Computed values

## Sr2GaAl7 in P-4m2, tetragonal
HSE12 results
theoretical E_g: 0.00 eV

## In2Al2SbAs3 in P-4m2, tetragonal
LAK results
remark: doubtful
harmonic average of the effective mass of holes over crystal directions: 0.167 m_e

## HgSbO2I in P21/m, monoclinic
mTASK results
theoretical E_g (direct): 2.505 eV

## PdCu3 in P63/mmc, hexagonal
DFT-r2SCAN results
formation energy: -0.10 eV/atom

## Sr2Ir3Ge in R-3m, rhombohedral
rMS-RPBEl results
remark: doubtful: it includes the strain energy of another functional's geometry
formation energy: -0.22 eV/atom

## In3Ga2P3Sb2 in R3m
PET-OMat-S+D3(BJ) (machine-learned potential) results
formation energy: -0.08 eV/atom

## La2Mn2O3Te2 in I4/mmm, tetragonal, -0.8% (100) biaxial strain
DFT-r2SCAN results
magnetic moment per atom: 0.00 μB/atom

## Ta2W2Ag in I4/mmm, tetragonal, constrained to the Ta2W2Ru lattice
DFT-PBEsol results
remark: without LO-TO splitting
maximum zone-center phonon frequency (no LO-TO splitting): 205 1/cm

## Cu2ZnSiO4 in C2/m, monoclinic
DFT-PBEsol results
theoretical E_g: 1.20 eV

## Al2SeS in Cm
HSE06+D3(BJ) results
theoretical E_g (direct): 3.088 eV
harmonic average of the effective mass of holes over crystal directions: 0.490 m_e

## TiW3N4 in P-6m2, hexagonal
DFT-HSE06 results
theoretical E_g: 0.00 eV

## LiCu2AsS4 in I-42m, tetragonal
DFT-PBEsol results
remark: without LO-TO splitting
maximum zone-center phonon frequency (no LO-TO splitting): 374 1/cm

## Ba2Zn4Al2SiGe in Amm2, orthorhombic
DFT (LDA) results
formation energy: -0.34 eV/atom

## InHgBi2P2 in Pm, monoclinic
PET-OMat-S (machine-learned potential) results
formation energy: 0.13 eV/atom

## Ba3Sr3P3ICl2 in Cm, monoclinic
DFT-r2SCAN results
atomic volume: 34.6 Å3/atom

## Ba2CoAgC in P4/mmm, tetragonal, at p = 1.5 GPa
vdW-DF2 results
DOS within ~0.2 eV of E_F: 0.653 states/eV per atom